DFT (LDA) predicts that the (100) surface of LiFeN [Pmn21] (5.7 Å film) has a density of states within about 0.2 eV of the Fermi level of 0.567 states/eV per atom, a spin polarisation near the Fermi level of -67.11 % and a largest spin moment on one atom of 2.111 μB.
optPBE-vdW predicts that the Y₃Al (311) surface [Pm3̄m] (thickness t = 8.5 Å) has a density of states within about 0.2 eV of the Fermi level of 1.463 states/eV per atom.
DFT-PBEsol predicts that Pt2CuZn [R-3m] has an elastic constant C13 of 161.5 GPa, an elastic constant C33 of 335.6 GPa, an elastic constant C44 of 61.76 GPa, a Poisson's ratio (Hill average) of 0.349, a longitudinal speed of sound in a polycrystal of 4.445 km/s and a transverse speed of sound in a polycrystal of 2.143 km/s.
SOGGA11 predicts that the Sb_Pt defect (site 2 of 2) in ZrTa₂Pt₂Se₁₀ [P3m1] (substitution level 1/6) has a density of states within about 0.4 eV of the Fermi level of 0.352 states/eV per atom.